- Ca2Sb (#139): r2SCAN+rVV10 net spin moment 0.00 μB/atom
- LiHg2Cd8MoS12 (#1): r2SCAN+rVV10 (remark: the magnetic order is undecided) net spin moment 0.12 μB/atom
- BiRe2O6 (#15): r2SCAN+rVV10 net spin moment 0.00 μB/atom
- LiAlSn2F12 (#2): r2SCAN net spin moment 0.00 μB/atom